Simulation summary

Task: estimate the r2SCAN on HSE06 geometries result for the (Vac(O)–Si(Zr)) defect complex in monoclinic zirconia (charge +1, spin 1/2, on the O site with 3 Zr at a mean 2.09 Å, about C1 symmetry, nucleus: O with 1 Si at 1.68 Å and 2 Zr at 2.20 to 2.24 Å, 3.78 Å from the atom with the most spin) (remark: this charge is never the stable one).
Answer: e²qQ/h for ¹⁷O -4.07 MHz and Voronoi atomic spin population ρ 0.017 electrons

Task: estimate the r2SCAN on HSE06 geometries result for the (Vac(Mg)–Al(Mg)) defect complex in MgO (magnesium oxide) (charge 0, spin 1/2, about Cs symmetry, nucleus: O with 6 Mg at 2.08 to 2.14 Å, 2.94 Å from the atom with the most spin, mean of 2 alike) (remark: HSE06, which gave the structure, may spread the hole too far; its structure isn't quite that of the measured centre).
Answer: e²qQ/h for ¹⁷O -0.59 MHz and Voronoi atomic spin population ρ 0.030 electrons

Q: What does r2SCAN on HSE06 geometries give for the (W(Hf)–Sn(Hf)) defect complex in monoclinic hafnium oxide (charge +1, spin 1/2, about C1 symmetry, nucleus: O with 1 W at 1.97 Å and 2 Hf at 2.10 to 2.17 Å, 1.97 Å from the atom with the most spin)?
A: The e²qQ/h for ¹⁷O is -2.77 MHz and the Voronoi atomic spin population ρ is 0.037 electrons.

Task: estimate the r2SCAN on HSE06 geometries result for the (Y(Al)–Ge(Al)) defect complex in α-alumina in No. 167 (charge 0, spin 1/2, about C3 symmetry, nucleus: O with 2 Al at 1.83 to 1.85 Å, 1 Ge at 2.12 Å and 1 Y at 2.27 Å, 2.12 Å from the atom with the most spin, mean of 3 alike) (remark: this charge is never the stable one).
Answer: e²qQ/h for ¹⁷O 3.17 MHz and Voronoi atomic spin population ρ 0.069 electrons

Q: What does r2SCAN on HSE06 geometries give for Hf on Si's site next to interstitial Na in α-quartz SiO2 in P3221 (charge 0, spin 1/2, about C1 symmetry, nucleus: O with 1 Si at 1.59 Å, 1 Hf at 2.03 Å and 1 Na at 2.25 Å, 2.03 Å from the atom with the most spin) (remark: this charge is never the stable one)?
A: The e²qQ/h for ¹⁷O is -2.63 MHz and the Voronoi atomic spin population ρ is 0.065 electrons.

Q: What does r2SCAN on HSE06 geometries give for the (O(i)–Ta(Hf)) defect complex in HfZrO4 (HZO) in No. 7 (polar orthorhombic phase, Hf and Zr in alternate (001) planes, charge -2, spin 1/2, about C1 symmetry, nucleus: O with 1 Ta at 2.12 Å, 2 Zr at 2.17 to 2.21 Å and 1 Hf at 2.27 Å, 2.12 Å from the atom with the most spin)?
A: The e²qQ/h for ¹⁷O is 1.42 MHz and the Voronoi atomic spin population ρ is 0.032 electrons.

Task: estimate the r2SCAN on HSE06 geometries result for the (O(i)–Zr(Ga)) defect complex in monoclinic gallium oxide (charge 0, spin 1/2, on the Ga site with 6 O at a mean 2.00 Å, about C1 symmetry, nucleus: O with 2 Ga at 1.86 to 1.92 Å, 1 O at 2.05 Å and 1 Zr at 2.06 Å, 2.05 Å from the atom with the most spin) (remark: this charge is never the stable one).
Answer: e²qQ/h for ¹⁷O -2.37 MHz and Voronoi atomic spin population ρ 0.263 electrons